{"compound": "Rb₂PdHg₂Cl₈", "space_group": "#12", "system": "Se_Cl (1-fold site), substituted fraction x = 1/16", "method": "PBEsol", "total spin magnetic moment of the cell [Bohr magnetons]": 1, "maximum site-projected spin moment [Bohr magnetons]": 0.313}
{"compound": "1T-PtS₂", "system": "Fe_Pt, substituted fraction x = 1/9", "method": "PBEsol+SOC", "remark": "doubtful: the moment doesn't fit the electron count, so bands are partly filled on this k-mesh", "total spin magnetic moment of the cell [Bohr magnetons]": 1.444, "maximum site-projected spin moment [Bohr magnetons]": 1.201, "largest absolute orbital contribution to an atom's magnetic moment [Bohr magnetons]": 0.079}
{"compound": "Na₂LiIrCl₆", "space_group": "#146", "system": "Hg_Na (site 1 of 2), substituted fraction x = 1/8", "method": "r²SCAN", "total spin magnetic moment of the cell [Bohr magnetons]": 1, "maximum site-projected spin moment [Bohr magnetons]": 0.398}
{"compound": "Ba₄Bi₂S", "space_group": "#12", "system": "Va_S⁰, cell size N_atoms = 28", "method": "SCAN+rVV10", "remark": "doubtful", "total spin magnetic moment of the cell [Bohr magnetons]": 0.228, "maximum site-projected spin moment [Bohr magnetons]": 0.021}